Calculated properties

Crystal & Space group & Method & Result \\
\hline
alpha-cristobalite SiO2 & P41212 & DFT-r2SCAN & root-mean-square displacement of Si along one axis at 298 K 0.087 angstrom; root-mean-square displacement of O along one axis at 298 K 0.126 angstrom \\
BaMoO6Se & P2_1/c & DFT-r2SCAN & root-mean-square displacement of Ba along one axis at 298 K 0.106 angstrom; root-mean-square displacement of Mo along one axis at 298 K 0.085 angstrom; root-mean-square displacement of Se along one axis at 298 K 0.088 angstrom; root-mean-square displacement of O along one axis at 298 K 0.116 angstrom \\
BaCrF5 & P212121 & r²SCAN+U & root-mean-square displacement of Ba along one axis at 298 K 0.097 angstrom; root-mean-square displacement of Cr along one axis at 298 K 0.083 angstrom; root-mean-square displacement of F along one axis at 298 K 0.117 angstrom \\
Ba5Zn2B4O12F2 & C2/c & DFT-r2SCAN & root-mean-square displacement of Ba along one axis at 298 K 0.097 angstrom; root-mean-square displacement of Zn along one axis at 298 K 0.096 angstrom; root-mean-square displacement of B along one axis at 298 K 0.092 angstrom; root-mean-square displacement of O along one axis at 298 K 0.115 angstrom; root-mean-square displacement of F along one axis at 298 K 0.119 angstrom \\
Ti8ON7 & Fm-3m & DFT-r2SCAN & root-mean-square displacement of Ti along one axis at 298 K 0.056 angstrom; root-mean-square displacement of O along one axis at 298 K 0.064 angstrom; root-mean-square displacement of N along one axis at 298 K 0.057 angstrom \\
La3Si2O8Cl & C2/c & DFT-r2SCAN & root-mean-square displacement of La along one axis at 298 K 0.077 angstrom; root-mean-square displacement of Si along one axis at 298 K 0.070 angstrom; root-mean-square displacement of O along one axis at 298 K 0.092 angstrom; root-mean-square displacement of Cl along one axis at 298 K 0.194 angstrom \\
AgCrP2O8 & P-1 & r²SCAN+U & root-mean-square displacement of Ag along one axis at 298 K 0.108 angstrom; root-mean-square displacement of Cr along one axis at 298 K 0.068 angstrom; root-mean-square displacement of P along one axis at 298 K 0.070 angstrom; root-mean-square displacement of O along one axis at 298 K 0.094 angstrom \\
LaBa2O3 & Immm & DFT-r2SCAN & root-mean-square displacement of Ba along one axis at 298 K 0.086 angstrom; root-mean-square displacement of La along one axis at 298 K 0.086 angstrom; root-mean-square displacement of O along one axis at 298 K 0.107 angstrom \\
CrGaF6 & R-3 & r²SCAN+U & root-mean-square displacement of Ga along one axis at 298 K 0.070 angstrom; root-mean-square displacement of Cr along one axis at 298 K 0.068 angstrom; root-mean-square displacement of F along one axis at 298 K 0.097 angstrom \\
gadolinium ferrite & Pnma & r²SCAN+U & root-mean-square displacement of Gd along one axis at 298 K 0.069 angstrom; root-mean-square displacement of Fe along one axis at 298 K 0.063 angstrom; root-mean-square displacement of O along one axis at 298 K 0.076 angstrom \\
MoVO2 & Pc & r²SCAN+U & root-mean-square displacement of V along one axis at 298 K 0.065 angstrom; root-mean-square displacement of Mo along one axis at 298 K 0.073 angstrom; root-mean-square displacement of O along one axis at 298 K 0.072 angstrom \\
Sc4Se5S & C2/m & DFT-r2SCAN & root-mean-square displacement of Sc along one axis at 298 K 0.095 angstrom; root-mean-square displacement of Se along one axis at 298 K 0.096 angstrom; root-mean-square displacement of S along one axis at 298 K 0.087 angstrom \\
TiMn2 & P63/mmc & DFT-r2SCAN & root-mean-square displacement of Ti along one axis at 298 K 0.068 angstrom; root-mean-square displacement of Mn along one axis at 298 K 0.067 angstrom \\
AlNaSi2O6 jadeite & - & DFT-r2SCAN & root-mean-square displacement of Na along one axis at 298 K 0.101 angstrom; root-mean-square displacement of Al along one axis at 298 K 0.061 angstrom; root-mean-square displacement of Si along one axis at 298 K 0.057 angstrom; root-mean-square displacement of O along one axis at 298 K 0.073 angstrom \\
spodiosite-type Ca2AsO4Cl & - & DFT-r2SCAN & root-mean-square displacement of Ca along one axis at 298 K 0.090 angstrom; root-mean-square displacement of As along one axis at 298 K 0.070 angstrom; root-mean-square displacement of O along one axis at 298 K 0.097 angstrom; root-mean-square displacement of Cl along one axis at 298 K 0.122 angstrom \\
AuBaF6 & P-1 & DFT-r2SCAN & root-mean-square displacement of Ba along one axis at 298 K 0.102 angstrom; root-mean-square displacement of Au along one axis at 298 K 0.089 angstrom; root-mean-square displacement of F along one axis at 298 K 0.127 angstrom \\
BiCa3P & Pnma & r²SCAN+rVV10 & root-mean-square displacement of Ca along one axis at 298 K 0.132 angstrom; root-mean-square displacement of Bi along one axis at 298 K 0.127 angstrom; root-mean-square displacement of P along one axis at 298 K 0.098 angstrom \\
TmOI & P4/nmm & r²SCAN+rVV10 & root-mean-square displacement of Tm along one axis at 298 K 0.079 angstrom; root-mean-square displacement of O along one axis at 298 K 0.083 angstrom; root-mean-square displacement of I along one axis at 298 K 0.114 angstrom \\
MgAs2Te4 & R-3m & r²SCAN+rVV10 & root-mean-square displacement of Mg along one axis at 298 K 0.119 angstrom; root-mean-square displacement of As along one axis at 298 K 0.127 angstrom; root-mean-square displacement of Te along one axis at 298 K 0.106 angstrom \\
Al3O3N & Pnma & DFT-r2SCAN & root-mean-square displacement of Al along one axis at 298 K 0.055 angstrom; root-mean-square displacement of O along one axis at 298 K 0.059 angstrom; root-mean-square displacement of N along one axis at 298 K 0.056 angstrom \\
VHf2Ba3O9 & C2/m & r²SCAN+U & root-mean-square displacement of Ba along one axis at 298 K 0.074 angstrom; root-mean-square displacement of Hf along one axis at 298 K 0.053 angstrom; root-mean-square displacement of V along one axis at 298 K 0.059 angstrom; root-mean-square displacement of O along one axis at 298 K 0.081 angstrom \\
Al2Au2Sr & P4/nmm & DFT-r2SCAN & root-mean-square displacement of Sr along one axis at 298 K 0.098 angstrom; root-mean-square displacement of Au along one axis at 298 K 0.107 angstrom; root-mean-square displacement of Al along one axis at 298 K 0.106 angstrom \\
BaTi4O9 & Pmmn & DFT-r2SCAN & root-mean-square displacement of Ba along one axis at 298 K 0.123 angstrom; root-mean-square displacement of Ti along one axis at 298 K 0.067 angstrom; root-mean-square displacement of O along one axis at 298 K 0.087 angstrom \\
CsAlN4H8 & P4/n & r²SCAN+rVV10 & root-mean-square displacement of Cs along one axis at 298 K 0.158 angstrom; root-mean-square displacement of Al along one axis at 298 K 0.123 angstrom; root-mean-square displacement of N along one axis at 298 K 0.166 angstrom; root-mean-square displacement of H along one axis at 298 K 0.205 angstrom \\